Calculated properties

ZrSiBr2F6 (space group #113)
functional: HSE06
calculated VBM–CBM gap: 3.31 eV